Simulation summary

Calculations on CSe$_{2}$ [P4$_{2}$/mnm, #136] (at 3 GPa) with DFT-LDA yield a calculated smallest direct gap of 1.639 eV.

Calculations on VMoReSe$_{5}$Te [Cm, #8] (+3.6% shear strain between [010] and [100]) with HSE06+D3 yield a calculated smallest direct gap of 1.359 eV, an energy relative to the unstrained cell of 2.351 meV/atom and a shear stress of 1.000 GPa.

With WC, we obtain for Na2LaYSe4 [P2/m] a calculated smallest direct gap of 1.934 eV.

With optB86b-vdW, we obtain for SrRhO6Cl [P312] a calculated smallest direct gap of 1.787 eV.

With PBE0@PBE, we obtain for hexagonal La2O3 [P-3m1] (+2% uniaxial strain along [11-20]) a calculated smallest direct gap of 6.549 eV. In experiments on La2O3 (C-form, Ia-3), the optical gap is 5.6 eV (film, onset of strong absorption, UV absorption edge).

Calculations on C$_{2}$N$_{2}$S$_{2}$Se [Pnma, #62] (at 1 GPa) with PBE0-1/3 yield a calculated smallest direct gap of 4.783 eV.

With HSE, we obtain for FeCdRbCsH$_{6}$ [P3m1, #156] a calculated smallest direct gap of 3.601 eV, a shear modulus (Hill average) of 13.50 GPa, a Young's modulus (Hill average) of 33.95 GPa, an elastic constant C11 of 34.32 GPa, an elastic constant C12 of 13.73 GPa and an elastic constant C13 of 0.42 GPa.

Calculations on TiMgLi$_{2}$S$_{4}$ [I$\bar{4}$, #82] with HSE yield a calculated smallest direct gap of 3.786 eV.